With r2SCAN, we obtain for Sc2Te [No. 71] a maximum spin moment within an atomic sphere of 0.34 μ_B.
Calculations on Ca2EuBi2 [No. 164] with r2SCAN+rVV10 shifted to the HSE06 gap yield a long-wavelength refractive index of 2.90, a high-frequency dielectric constant of 8.39, an index of refraction n for 589 nm light of 2.91, a long-wavelength Δn of 0.009, a 589 nm birefringence of 0.330 and a direct optical absorption onset E_onset at 1 μm⁻¹ of 1.30 eV.